CaAuBi (F-43m, cubic)
functional: Meep, on r²SCAN
image contrast of the mask's dense lines: 92.7 %
best focus (BF) difference between two pitches on the photomask: 11.5 nm

Bi4Ta2O11 (P-1, triclinic)
functional: r²SCAN with the gap of HSE06, with independent particles
largest principal value of the long-wavelength refractive index n∞: 2.31
oscillator energy in the single-oscillator model of refractive index dispersion: 7.4 eV